crystal & symmetry & system & theory & remark & result \\
\hline
Al3Ir & P63/mmc & V_Ir & RPBE + transition-state theory with r²SCAN vibrations & the same calculation in r2SCAN missed its lab check on diffusion in compounds; a lower path may exist; may depend on the cell's size; may not be converged with the cell's size; the crystal distorts easily, so it may depend on the cell & log10 of the defect's own diffusion coefficient in cm²/s at 300 °C (in the basal plane) -23.8 \\
TiSi (titanium monosilicide) & Pnma & Ti–Si vacancy pair & RPBE + transition-state theory with r²SCAN vibrations & the same calculation in r2SCAN missed its lab check on diffusion in compounds; the path runs obliquely to this direction & log10 of the defect's own diffusion coefficient in cm²/s at 300 °C (along c) -18.0 \\
Si adatom on the Si-terminated (001) surface of MnP-type PdSi & - & ideal surface with the energetically preferred termination & PBEsol + transition-state theory with r²SCAN vibrations & the same calculation in r2SCAN missed its lab check on pure metals' adatoms; a lower path may exist; a lower form of the defect may exist; may depend on the cell's size; this ideal face wouldn't be stable in equilibrium; an unusually large prefactor, for which the harmonic approximation is untested & log10 of the defect's own diffusion coefficient in cm²/s at 300 °C (along [010]) -10.5 \\
Al6Re & Cmcm & interstitial Re & r²SCAN + transition-state theory with r²SCAN vibrations & this method missed its lab check on diffusion in compounds; a lower path may exist & log10 of the defect's own diffusion coefficient in cm²/s at 300 °C (along a) -13.9 \\